homogeneous gas-phase silylation step SnCl4 + SiHCl3 → Sn(SiCl3)Cl3 + HCl | transition-state theory with Eckart tunneling on ωB97M-V//ωB97X-D3(BJ) (remark: not checked against measurements) | log10 rate constant (cm3 molecule-1 s-1, 100 °C, high-P limit): -45.9 | log10 rate constant (cm3 molecule-1 s-1, 200 °C, high-P limit): -39.3 | log10 rate constant (cm3 molecule-1 s-1, 300 °C, high-P limit): -35.0 | log10 rate constant (cm3 molecule-1 s-1, 400 °C, high-P limit): -31.9
homogeneous gas-phase silylation step MoOCl3 + SiHCl3 → MoO(SiCl3)Cl2 + HCl | transition-state theory with Eckart tunneling on ωB97M-V//ωB97X-D3(BJ) (remark: not checked against measurements) | log10 rate constant (cm3 molecule-1 s-1, 100 °C, high-P limit): -33.2 | log10 rate constant (cm3 molecule-1 s-1, 200 °C, high-P limit): -29.4 | log10 rate constant (cm3 molecule-1 s-1, 300 °C, high-P limit): -26.9 | log10 rate constant (cm3 molecule-1 s-1, 400 °C, high-P limit): -25.1
gas-phase reaction Al(CH3CH(CH3)O)(CH3)2 + HOSiH2OSiH2OH → Al(OSiH2OSiH2OH)(CH3CH(CH3)O)(CH3) + CH4, path: direct proton transfer from the second OH; second reactant: a molecular model of a pair of neighbouring silanols; surface modeled: silica | transition-state theory with Eckart tunneling on PBE0-D3(BJ)//ωB97X-D3(BJ) (remark: not checked against measurements; overstated, as the saddle lies below the reactants) | log10 rate constant (cm3 molecule-1 s-1, 100 °C, high-P limit): -10.1 | log10 rate constant (cm3 molecule-1 s-1, 200 °C, high-P limit): -11.5 | log10 rate constant (cm3 molecule-1 s-1, 300 °C, high-P limit): -12.6 | log10 rate constant (cm3 molecule-1 s-1, 400 °C, high-P limit): -13.3
homogeneous gas-phase silylation step NbF5 + SiHCl3 → Nb(SiCl3)F4 + HF | transition-state theory with Eckart tunneling on PBE0-D3(BJ)//ωB97X-D3(BJ) (remark: not checked against measurements) | log10 rate constant (cm3 molecule-1 s-1, 100 °C, high-P limit): -36.9 | log10 rate constant (cm3 molecule-1 s-1, 200 °C, high-P limit): -32.2 | log10 rate constant (cm3 molecule-1 s-1, 300 °C, high-P limit): -29.1 | log10 rate constant (cm3 molecule-1 s-1, 400 °C, high-P limit): -27.0